Compound & Space group & System & Method & Volume [Å^3/atom] \\
\hline
SrB2PtO6 & R-3, rhombohedral & pressurized to 2 GPa & PET-MAD-S 1.6 (machine-learned potential) & 11 \\